Calculations on holes in Cs2Ni3Se4 (Fmmm) with r²SCAN+SOC (remark: The undoped crystal's own electrons and holes change the coefficient by 10 μV/K or more up to 10¹⁸ per cm³ at 600 K and up to 10¹⁹ at 900 K, and the second set's often at heavier doping and lower temperature too. Those values, of which some even have their sign reversed, hang on the gap, and on giving electrons and holes the same relaxation time. r2SCAN usually makes a gap too narrow. HSE06 gives these bands a gap of 1.93 eV) yield a peak relaxation-time-normalized power factor at 300 K of 13 ×10¹⁰ W/(m K² s), a peak relaxation-time-normalized power factor at 600 K of 17 ×10¹⁰ W/(m K² s) and a peak relaxation-time-normalized power factor at 900 K of 16 ×10¹⁰ W/(m K² s).
Calculations on p-type carriers in YP3O9 (Cc, #9) with HSE06+SOC (remark: The holes are so heavy that they may hop rather than move in bands, which the calculation assumes) yield a peak relaxation-time-normalized power factor at 300 K of 7.4 ×10¹⁰ W/(m K² s), a peak relaxation-time-normalized power factor at 600 K of 7.5 ×10¹⁰ W/(m K² s) and a peak relaxation-time-normalized power factor at 900 K of 6.8 ×10¹⁰ W/(m K² s).
With r²SCAN+SOC, we obtain for p-type carriers in ZrW2O8 (P213, #198) (remark: The holes are so heavy that they may hop rather than move in bands, which the calculation assumes) a peak relaxation-time-normalized power factor at 300 K of 9.2 ×10¹⁰ W/(m K² s), a peak relaxation-time-normalized power factor at 600 K of 8.7 ×10¹⁰ W/(m K² s) and a peak relaxation-time-normalized power factor at 900 K of 7.5 ×10¹⁰ W/(m K² s).
Calculations on electrons in LiTaO3 (P213) with HSE06+SOC yield a peak relaxation-time-normalized power factor at 300 K of 17 ×10¹⁰ W/(m K² s), a peak relaxation-time-normalized power factor at 600 K of 38 ×10¹⁰ W/(m K² s) and a peak relaxation-time-normalized power factor at 900 K of 49 ×10¹⁰ W/(m K² s).
With r²SCAN+SOC, we obtain for holes in Rb3PdH5 (P4/mbm) a peak relaxation-time-normalized power factor at 300 K of 4.0 ×10¹⁰ W/(m K² s), a peak relaxation-time-normalized power factor at 600 K of 10 ×10¹⁰ W/(m K² s) and a peak relaxation-time-normalized power factor at 900 K of 15 ×10¹⁰ W/(m K² s).
Calculations on electrons in AgAuGa2Te4 (I-4) with r²SCAN+SOC (remark: The undoped crystal's own electrons and holes change the coefficient by 10 μV/K or more up to 10¹⁸ per cm³ at 600 K and up to 10¹⁸ at 900 K, and the second set's often at heavier doping and lower temperature too. Those values hang on the gap, and on giving electrons and holes the same relaxation time. r2SCAN usually makes a gap too narrow. HSE06 gives these bands a gap of 0.58 eV) yield a largest ratio of power factor to scattering time at 600 K with a thermopower of at least 100 μV/K in magnitude of 1.9 ×10¹⁰ W/(m K² s).
Calculations on electrons in SnGeSi2 (I-42d) with r²SCAN+SOC (remark: The undoped crystal's own electrons and holes change the coefficient by 10 μV/K or more up to 10¹⁹ per cm³ at 900 K, and the second set's often at heavier doping and lower temperature too. Those values hang on the gap, and on giving electrons and holes the same relaxation time. r2SCAN usually makes a gap too narrow. HSE06 gives these bands a gap of 0.97 eV) yield a largest ratio of power factor to scattering time at 300 K with a thermopower of at least 100 μV/K in magnitude of 16 ×10¹⁰ W/(m K² s) and a largest ratio of power factor to scattering time at 600 K with a thermopower of at least 100 μV/K in magnitude of 74 ×10¹⁰ W/(m K² s).
Calculations on p-type carriers in InMo3Te3 (P63/m, #176) with r²SCAN+SOC (remark: The undoped crystal's own electrons and holes change the coefficient by 10 μV/K or more up to 10²⁰ per cm³ at 300 K, up to 10²⁰ at 600 K and up to 10²⁰ at 900 K, and the second set's often at heavier doping and lower temperature too. Those values, of which some even have their sign reversed, hang on the overlap, and on giving electrons and holes the same relaxation time. r2SCAN can close a real gap) yield a peak relaxation-time-normalized power factor at 300 K of 3.1 ×10¹⁰ W/(m K² s) and a peak relaxation-time-normalized power factor at 600 K of 0.11 ×10¹⁰ W/(m K² s).
With r²SCAN+SOC, we obtain for p-type carriers in Ba2RuH6 (Fm-3m, #225) (remark: The holes are so heavy that they may hop rather than move in bands, which the calculation assumes) a peak relaxation-time-normalized power factor at 300 K of 11 ×10¹⁰ W/(m K² s), a peak relaxation-time-normalized power factor at 600 K of 18 ×10¹⁰ W/(m K² s) and a peak relaxation-time-normalized power factor at 900 K of 18 ×10¹⁰ W/(m K² s).
Calculations on mobile electrons in Cu2HgSiS4 (I-42m, #121) with HSE06+SOC yield a largest ratio of power factor to scattering time at 300 K with a thermopower of at least 100 μV/K in magnitude of 1.9 ×10¹⁰ W/(m K² s), a largest ratio of power factor to scattering time at 600 K with a thermopower of at least 100 μV/K in magnitude of 5.5 ×10¹⁰ W/(m K² s) and a largest ratio of power factor to scattering time at 900 K with a thermopower of at least 100 μV/K in magnitude of 29 ×10¹⁰ W/(m K² s).
Calculations on p-type carriers in Sr2ScTaS6 (P21/c, #14) with r²SCAN+SOC (remark: The undoped crystal's own electrons and holes change the coefficient by 10 μV/K or more up to 10¹⁸ per cm³ at 900 K, and the second set's often at heavier doping and lower temperature too. Those values hang on the gap, and on giving electrons and holes the same relaxation time. r2SCAN usually makes a gap too narrow. HSE06 gives these bands a gap of 1.62 eV) yield a peak relaxation-time-normalized power factor at 300 K of 5.4 ×10¹⁰ W/(m K² s), a peak relaxation-time-normalized power factor at 600 K of 15 ×10¹⁰ W/(m K² s) and a peak relaxation-time-normalized power factor at 900 K of 25 ×10¹⁰ W/(m K² s).
Calculations on mobile electrons in Ba2BN2F (Pnma, #62) with HSE06+SOC yield a largest ratio of power factor to scattering time at 300 K with a thermopower of at least 100 μV/K in magnitude of 14 ×10¹⁰ W/(m K² s).